First-principles data

| Crystal | Space group | Case | Method | Remark | Result |
|---|---|---|---|---|---|
| La₄Zr | R3̄m | 2 GPa | PET-MAD-S 1.6 (machine-learned potential) | without LO-TO splitting | highest phonon wavenumber at q = 0 (without LO–TO splitting) 117 cm-1 |
| ordered Cd₀.₅Hg₀.₅S | P3m1 | superlattice period 4 + 4 | r²SCAN | - | mean atomic volume 26 Å3/atom |
| MgHgSn2As3P | P1 | +2.25% biaxial strain in the (001) plane | PET-OMat-S (machine-learned potential) | - | E(ε) − E(0) 5.399 meV/atom; average in-plane stress (σxx + σyy)/2 (tensile > 0) 1.319 GPa |
| Al₃Cu₃Ir₂ | P6̄2m | - | GGA-PBEsol | - | mean atomic volume 14 Å3/atom |
| Se₅Tl₂ | I4/m | - | LDA | - | heat of formation -0.1 eV atom⁻¹ |
| MnPt8 | I4/mmm | - | LDA | - | density of electronic states g(E) within roughly 0.2 eV on either side of the Fermi level 1.295 states/eV per atom; degree of spin polarisation around EF 28.71 %; maximum spin magnetic moment on a single atom 3.461 Bohr magnetons |
| Ti2NbWN2 | P4mm | - | PET-MAD-S 1.6 (machine-learned potential) | - | Voigt–Reuss–Hill shear modulus 82.02 GPa; aggregate Young's modulus Y (VRH) 216.1 GPa; C11 323.0 GPa; C12 195.4 GPa; C13 156.7 GPa; C33 199.1 GPa |
| AlPt2In | Pmm2 | - | PET-OMat-S (machine-learned potential) | without LO-TO splitting | highest phonon wavenumber at q = 0 (without LO–TO splitting) 309 cm-1 |
| AlCoIrSc | F4̄3m | - | GGA-PBEsol | - | incompressibility 185 GPa |
| MgZn2O3 | I-4m2 | -2% biaxial strain in the (001) plane | rigid-ion Morse (force field) | - | E(ε) − E(0) 2.434 meV/atom; average in-plane stress (σxx + σyy)/2 (tensile > 0) -1.734 GPa |
| SSeSnSr | Pmm2 | - | LDA | without LO-TO splitting | highest phonon wavenumber at q = 0 (without LO–TO splitting) 226 cm-1 |
| AlMg₃Y₄ | P4/mmm | - | r²SCAN | - | density 3.560 g/cm3; mean nearest-neighbor separation 3.238 Å; a-axis length 3.742 Å; c-axis length 15.17 Å; mean distance between the Y site and its first-shell neighbors 3.384 Å |